Simulation summary

According to DD-r2SCAN, C on Si's site next to Ti on Si's site in beta-Si3N4 (space group P63/m) (net spin 1 μB at charge -1 and 0 μB at charge -2, in a metastable form at charge -2) (remark: it has rearranged away from the named sites; a lower electronic state was found; one vibration describes it poorly; such values missed their lab check) has a S_HR in charge state -1, from the geometry of charge state -2 of 54, an effective phonon energy ħΩ in charge state -1, along the -1/-2 configuration coordinate of 36 meV, a S_HR in charge state -2, from the geometry of charge state -1 of 41, an effective phonon energy ħΩ in charge state -2, along the -1/-2 configuration coordinate of 38 meV and an emission FWHM at 0 K for hole capture in charge state -2 of 0.57 eV.
At the r2SCAN meta-GGA level, the recoil ejection of Ge from the surface of bare Ge(100), with buckled dimers (p(2×2)) (kick 50° from the outward normal at a random open azimuth to the Ge atom, which has 3 Ge-Ge bonds to the surface and is outermost, 1.28 nm² cell at 0 K) shows a mean length of its Ge-Ge bonds to the surface before the kick of 2.53 Å.
At the HSE06 hybrid DFT level, an Al substitutional adjacent to a Mg substitutional (Al_C–Mg_C) in carbon (C) (space group Fd3̄m, No. 227) (most favourable atomic arrangement for each defect charge) shows an Ω_rel for q = -1 with E_F at the valence-band maximum of 16.5 Å³, a relaxation volume in charge state -1 with the Fermi level at the conduction band minimum of 15.6 Å³, a formation energy shift per percent of tensile biaxial (001) strain, q = -1, at E_F = E_V of -851 meV/%, a strain sensitivity of the defect formation energy under [110] uniaxial tensile stress, signed minimum over orientations (q = -1, Fermi level at VBM) of -583 meV/% and a max. dE_f/dε over orientations (uniaxial stress ∥ [110], tensile ε > 0, q = -1, E_F = E_VBM) of -260 meV/%.
According to RPBE//rev-vdW-DF2, AlI₄* → AlI₃* + I*, Al/Cu-terminated η2-CuAl(001), axes b < c < a (remark: this method puts whole depositions too far uphill) has a reaction energy with each species adsorbed separately of -0.34 eV.